crystal & space group & system & method & remark & result \\
\hline
amorphous phase of Ga₂O₃ & - & reaction Ga-O + NH3 → Ga-NH2 + H-O of one molecule with one Ga-O bond, 3 typical bonds, averaged & r2SCAN on r2SCAN+rVV10 geometries & barely checked against measurements; a learned potential made the glass; probably about 0.2 eV too low, to judge by coupled cluster on molecules; the search is unsure in glasses with a metal; at some sites the attacked bond doesn't fully break; a higher saddle may lie on the way; at some sites it includes a lasting rearrangement of the glass & saddle-point energy (isolated molecule + pristine glass taken as zero) 2.51 eV \\
strontium- and tin-codoped wurtzite AlN, with 25% and 25% of cation sites occupied, respectively & - & relaxed lattice parameters and positions (zero stress), one Al₂₄Sr₁₂Sn₁₂N₄₈ SQS, no configurational averaging & r2SCAN+rVV10 & - & volume per cation site 27.52 Å^3; ratio of the c to the a lattice parameter 1.571; mean wurtzite internal parameter u 0.3872 \\
first saddle point for HF₂⁻-driven Si-Ge bond cleavage in SiH(OH)₂-GeH₃, a cluster model for SiGe, with the NH₄⁺ cation, in aqueous solution & - & 3 further explicit waters, etchant at 1 mol/L, its parts already together, associative path; at this point: Si-F forms & B3LYP-D4/C-PCM & - & r(Si–Ge_leaving) 2.387 angstrom; abs(ν_imag) 120 1/cm; interatomic distance r(Si-F) for the developing bond 2.192 angstrom; angle between the incoming and leaving groups at the reaction center 82 ° \\
a shorted capacitor of wurtzite Al0.67Sc0.33N (0001) between Mo(110) electrodes & - & 8 cation planes thick, ordered alloy with zigzag chains of the rarer cation, bcc Mo strained to fit the film, abrupt single-domain model, with Al in place of the metal of the electrode's first plane at its top interface, at the bottom electrode & spin-polarized r2SCAN+rVV10 on geometries relaxed without spin & the same calculation in r2SCAN+rVV10 missed its lab check; an electrode reconstructed; includes any change in the interface's bonding & ΔΦB for electrons (P away from electrode − P toward electrode) -0.43 eV \\
polar orthorhombic (Pca21) Hf0.5Zr0.5O2 & - & (101) film at -1% biaxial strain, one quasi-random Hf16Zr16O64 cell, uniform polarization reversal with oxygen crossing the cation planes, through Pbcm & LDA & not checked against measurements & barrier height for polarization switching 140.2 meV per formula unit; Psp (half the switching charge along c) 65.8 μC/cm² \\
cubic Ni₃Si & #221 & Ga in solid solution, element-rich limits at μi = μi(pure element) or where a vacancy formation energy reaches zero, other compounds neglected & r²SCAN & this method missed its lab check; this route is in doubt & activation energy for Ni-vacancy-mediated diffusion at equilibrium under Ni-rich conditions, referenced to the most stable site 3.75 eV; equilibrium Ea for Ni-vacancy-assisted diffusion from the ground-state site, Si-rich 1.88 eV \\
m-HfO₂(1̄11) fluorinated to 18.3 F atoms/nm² & - & one impact of a neutral 50 eV Ar atom, incident along the normal, on a line that passes 1.88 Å from F 1.8 Å above the top and 1.18 Å from F 1.2 Å above the top, slab at 0 K & r2SCAN molecular dynamics & not checked against measurements; one trajectory, not a mean & number of slab bonds broken and not re-formed between the remaining atoms after relaxation 6; number of bonds formed anew between the slab's remaining atoms, relaxed structure 3 \\
amorphous In-Ga-Zn oxide (In:Ga:Zn = 1:3:2) & - & O atom (bonded to 2 Ga and 1 Zn; 3.24 Å from the defect) at interstitial H (charge +1; as a hydroxyl; nearest metals Zn at 2.2 Å, Zn at 2.4 Å, In at 2.6 Å, Zn at 2.6 Å and Ga at 2.9 Å) & r²SCAN & such values missed their lab check; a learned potential made the glass & ¹⁷O quadrupole coupling C_Q (eQV_zz/h) 5.00 MHz; asymmetry ηQ of the quadrupole coupling tensor 0.89 \\
Ni replacing Mo at the coincidence heterointerface of the tetragonal polymorph of MoSi₂, (110) face, and the Ti-terminated (111) face of TiN & - & one solute per 0.71 nm² of interface, lattice-matched at 4:9 surface cells with a 0.1° twist, mismatch strain of 0.9% and 0.6% taken up by TiN & r²SCAN & this method missed its lab check; an idealized interface, with no sites tried inside the TiN; the conductor would break within itself first & free-surface minus interface segregation energy per solute atom (Rice-Wang, negative = embrittling), with the solute on the TiN fracture surface 1.86 eV; change in Griffith work of interfacial separation due to the solute, per unit area, solute on the TiN free surface after cleavage 0.42 J m-2 \\
a-InGaZnO (In:Ga:Zn = 3:2:1) & - & O atom (bonded to 2 In, 1 Ga and 1 Zn; 2.99 Å from the defect) at an O vacancy holding one H (charge +1; as H on metal; the missing O was bonded to 1 In, 1 Ga and 1 Zn; nearest metals Ga at 1.8 Å, In at 2.1 Å, Zn at 2.3 Å, Ga at 3.1 Å and In at 3.7 Å) & r²SCAN & not checked against measurements; a learned potential made the glass; without the cell's charged background, about 0.2 eV higher per unit of positive charge; with the core hole its sign may differ & initial-state O 1s binding energy relative to the average for oxygen in the defect-free film 0.20 eV; initial-state contribution to the O 1s binding energy shift, referenced to the same atom with no defect present 0.18 eV \\
α-quartz SiO2(0001) with 9.7 geminal silanols per nm² & - & band of the Si-O stretch of OH bonded to Si (mixed with the bend of OH bonded to Si; motion of the slab's own bonds; the lower in wavenumber of 2 such; one mode per cell) at the reacting site after the step O-H* + HfCl4 → O-HfCl3* + HCl, 1.4 nm² cell & GGA-PBEsol & such values missed their lab check in r2SCAN+rVV10; the product may have lower forms; less sure, as it couples to atoms that were held & wave number (harmonic) 891 1/cm \\
Mg-substituted rocksalt CaO (4 Mg_Ca per 16-f.u. cell) & - & unstressed Cm phase, single quasi-random configuration, pseudocubic frame with a ≤ b ≤ c & r2SCAN+rVV10 & not checked against measurements & lattice parameter a 4.642 angstrom; lattice constant b 4.642 angstrom; length of lattice vector c 4.671 angstrom; V/Z 25.17 Å^3; maximum deviation of the cell angles from 90° 0.1 ° \\
cubic Ga₃AlP₄ & #215 & Bi_Ga, atomically ordered alloy & r2SCAN with HSE06 band edges & - & no-phonon line energy for electron trapping by the defect in charge state +1 1.21 eV; relaxation energy for electron capture in charge state +1 0.17 eV; average vibrational quantum for electron capture by a centre of charge +1 41 meV; lower limit of the Huang-Rhys parameter for electron capture at q = +1 4.2; classical energy barrier to non-radiative electron capture by the defect in charge state +1 1.56 eV; emission bandwidth at room temperature for electron capture by a center of charge +1 0.24 eV \\
ZnO & - & Ag_Zn-N_O associate, charge 0, spin 1, about C1 symmetry, nucleus: O with 3 Zn at 1.94 to 1.95 Å and 1 Ag at 2.23 Å, 3.46 Å from the atom with the most spin & PBEsol on HSE06 geometries & the ground state is unsure & ¹⁷O isotropic hyperfine coupling constant -6.84 MHz; axial component of the ¹⁷O hyperfine tensor, (A∥ − A_iso)/2 -5.14 MHz; ¹⁷O CQ 0.86 MHz; Voronoi spin population of the atom 0.083 electrons \\
polar orthorhombic (Pca21) ZrO2 with Y on 6.25% of the cation sites and H on 3.12% of the anion sites & - & stress-free, one quasi-random Zr30Y2O62H2 cell & HSE & not checked against measurements & Hill-averaged bulk modulus 203 GPa; shear modulus (Voigt–Reuss–Hill average) 103 GPa \\
amorphous Ta₂O₅ with a surface OH density of 4.7 nm⁻² & - & reaction O-AlMe2* + H2O → O-AlMe(OH)* + CH4 (co-reactant's ligand exchange; following O-H* + AlMe3 → O-AlMe2* + CH4; the grafted Al is bonded to one O and one OH of the surface), A_cell = 1.27 nm² & r2SCAN+rVV10 & one patch of a glass that a learned potential made & change in zero-point energy from the adsorbed initial state to the transition state -0.10 eV; ΔZPE‡ relative to the separated reactants 0.03 eV; ZPE contribution to the adsorption energy of the intact reactant 0.13 eV; ZPE correction to the reaction energy from separated reactants to separated products 0.07 eV \\
reaction in water in which peracetic acid oxidizes the Si–Si bond of SiF₃–SiH(SiH₃)₂ (a molecular model of silicon) & - & 3 more waters included explicitly, 1 mol dm⁻³ etchant, oxidation proceeds stepwise & ωB97M-V/C-PCM//B3LYP-D4 & this method missed its lab check; the change with temperature is unreliable & common logarithm of the transition-state theory (TST) rate per bond per second in 1 molar etchant at 80 °C 1.9 \\
H₂O₂* on bixbyite In₂O₃(111) fluorinated with 3.4 bridging F per nm² & - & associative (non-dissociative) adsorption at 0.56 nm⁻² & r2SCAN+rVV10 & - & E_def(surface) 0.13 eV; distortion energy of the adsorbate, E_dist,ads 0.06 eV; interaction energy of the deformed adsorbate and surface -1.56 eV; nonlocal correlation contribution to the adsorption energy (dispersion) -0.18 eV; ZPE change on adsorption 0.08 eV; highest-frequency harmonic mode of the adsorbate 3168 1/cm \\
CH₂CHCH₂* + O* → CH₂CCH₂* + OH* step on the (111) surface of Pt & - & - & r2SCAN+rVV10//rev-vdW-DF2 & not checked against measurements & reaction energy for separately adsorbed reactants and products 0.19 eV \\
oxidative addition IrCl(CO)₃(g) + CH₃OH(g) → IrH(CH₃O)Cl(CO)₃(g) & - & - & r2SCAN-D4//ωB97X-D3(BJ) & the same calculation in ωB97M-V missed its lab check on activation energies & ΔH‡(298 K) relative to separated reactants on the singlet surface 148.3 kJ mol⁻¹ \\
a-InGaZnO (In:Ga:Zn = 2:1:3) & - & Zn atom (bonded to 4 O; 3.63 Å from the defect) at an O vacancy (charge +2; the missing O was bonded to 2 In and 1 Zn; nearest metals In at 2.3 Å, In at 2.5 Å, Zn at 2.8 Å, Ga at 2.9 Å and Ga at 3.0 Å) & r²SCAN & such values missed their lab check; a learned potential made the glass & C_Q(⁶⁷Zn) 18.7 MHz; asymmetry ηQ of the quadrupole coupling tensor 0.51 \\
a-InGaZnO (In:Ga:Zn = 1:4:1) & - & O atom (bonded to 3 Ga; 3.99 Å from the defect) at an O vacancy (charge +2; the missing O was bonded to 1 In, 1 Ga and 1 Zn; nearest metals Zn at 2.2 Å, In at 2.4 Å, Ga at 2.7 Å, Ga at 3.2 Å and Ga at 3.8 Å) & HSE06 on r2SCAN geometries & such values missed their lab check; a learned potential made the glass & ¹⁷O quadrupole coupling C_Q (eQV_zz/h) 4.96 MHz \\
p(2×1)-O/Mo(110) (0.5 ML, threefold hollow) & - & C atom (in C11H19O2; bonded to H and 2 C) of reacted 2,2,6,6-tetramethyl-3,5-heptanedione (enol) (split into C11H19O2 (on Mo) and H (on O)), adsorption density 0.55 nm⁻² & r2SCAN ΔSCF on r2SCAN+rVV10 geometries & its lab check passed, but had no case like this; other products may be lower & C 1s binding energy (referenced to the Fermi level, calibrated to one measured line) 284.03 eV \\
Ta-doped Σ9 (114)[11̄0] symmetric tilt grain boundary in fcc Rh & - & substitutional at Rh site, 0.82 solute atoms/nm² & r²SCAN & - & min. Ta-Rh interatomic distance, d_min 2.63 angstrom; Ta solute Bader net charge 1.62 e; GB expansion along the plane normal, referenced to the clean GB 0.02 angstrom \\
Ni(111) (clean surface) & - & ordered monolayer of the phosphonic acid C11H25O3P (R-PO(OH)2 → RPO3H* + ½ H2, R = undecyl), grafting density 4.81 molecules/nm², 1 per simulation cell & BEEF-vdW on rev-vdW-DF2 geometries & not checked against measurements & ΔE_rxn per molecule (vs uncoated surface + gas, negative if favourable) -1.79 eV; WF of the uncoated surface 5.28 eV \\
MgO & Fm-3m & Nb on Mg's site, charge +2, spin 1/2, about D4h symmetry, nucleus: O with 1 Nb at 2.09 Å and 5 Mg at 2.15 to 2.17 Å, 2.09 Å from the atom with the most spin, mean of 4 alike & PBEsol on HSE06 geometries & - & ¹⁷O isotropic hyperfine coupling constant 0.72 MHz; axial component of the ¹⁷O hyperfine tensor, (A∥ − A_iso)/2 -8.06 MHz; ¹⁷O CQ 1.25 MHz; Voronoi spin population of the atom 0.062 electrons \\
HfZrO₄ & #7 & C_O-C_O associate, atomically ordered alloy, global-minimum geometry for each charge state q & r²SCAN & its two charges lie on unlike sites or axes; not checked against measurements & E(0/2-) - E_VBM 3.26 eV; pressure dependence of the (0/-2) level above EV, d(ET − EV)/dP -1 meV/GPa; shift per unit pressure of the (0/-2) trap depth measured from the conduction band edge, EC − ET 14 meV/GPa \\
a-GaZnO (Ga:Zn = 1:2) & - & Zn atom (bonded to 5 O; 3.35 Å from the defect) at interstitial H (charge -1; as H on metal; nearest metals Zn at 1.6 Å, Zn at 2.0 Å, Zn at 2.4 Å, Ga at 2.5 Å and Ga at 2.9 Å) & LAK on r2SCAN geometries & such values missed their lab check; a learned potential made the glass; usually not the lowest form at this charge; includes a lasting rearrangement of the glass & C_Q(⁶⁷Zn) -10.5 MHz \\
indium cluster (n = 6) on a monolayer MoSe₂ support & - & lowest-energy geometry found, no chemical reaction with the support & r2SCAN+rVV10 & this method missed its lab check; a larger cell may hold a lower, longer shape; the program warned about an electronic state & adatom detachment energy (one atom, final state an isolated adatom) 0.98 eV \\
ZrO₂:Ba (Pca2₁, 6.25% cation-site substitution, 3.12% of O sites vacant for charge balance) & - & (111) film, equibiaxial strain +2%, one SQS realization (Zr₃₀Ba₂O₆₂), lowest unconstrained path found for polarization switching in 32 f.u. & HSE06 on r2SCAN+rVV10 geometries & the polar phase is strongly distorted & calculated energy band gap (at the transition state) 5.0 eV \\
dissociation of adsorbed Al(CH₃)₂Cl into adsorbed Al(CH₃)₂ and Cl on the I-covered, Al-terminated Al₃Ti(110) surface (6.4 I nm⁻²) & - & slab cell with a surface area of 1.4 nm² & rev-vdW-DF2 & this method missed its lab check on clean surfaces' barriers; the layer has a lower arrangement that the search missed; the saddle has no imaginary mode on a rigid slab; the surface itself rearranges; counts from the reactant's rearranged layer; the top may be too high, as its layer is in a higher form than the reactant's & apparent activation barrier, referenced to the gas-phase reactant 0.24 eV \\
a-InGaO (In:Ga = 1:5) & - & O atom (bonded to 2 In and 2 Ga at 1.87 to 2.43 Å), quenched, defect-free, sample ID 7 & r2SCAN with semicore states & such values missed their lab check; a learned potential made the glass & ¹⁷O quadrupole coupling C_Q (eQV_zz/h) 2.29 MHz \\